| Formula | Symmetry | Case | Method | Electron affinity [eV] |
|---|---|---|---|---|
| (11-20) Sn2CGe surface | R3m | t_film = 3.9 Å | LDA | 4.27 |